Computed values

Mg2Rh4Ga3 (C2/m) by r²SCAN -> stiffness matrix element C44 69.2 GPa, stiffness matrix element C55 59.8 GPa, stiffness matrix element C66 74.1 GPa, stiffness matrix element C15 10.8 GPa, stiffness matrix element C25 18.1 GPa, stiffness matrix element C35 25.3 GPa
In3(BF4)2 (R-3m) by r²SCAN (remark: elastically unstable) -> stiffness matrix element C11 23.3 GPa, stiffness matrix element C12 28.3 GPa, stiffness matrix element C13 14.7 GPa, stiffness matrix element C33 31.0 GPa, stiffness matrix element C44 -0.7 GPa, stiffness matrix element C14 -5.8 GPa
Fe3Al8 (C2/c) by r²SCAN -> stiffness matrix element C11 264 GPa, stiffness matrix element C12 48.7 GPa, stiffness matrix element C13 55.9 GPa, stiffness matrix element C22 245 GPa, stiffness matrix element C23 35.6 GPa, stiffness matrix element C33 237 GPa
HfZrCuIn (P4mm) by r²SCAN -> stiffness matrix element C11 158 GPa, stiffness matrix element C12 81.3 GPa, stiffness matrix element C13 101 GPa, stiffness matrix element C33 155 GPa, stiffness matrix element C44 54.8 GPa, stiffness matrix element C66 50.5 GPa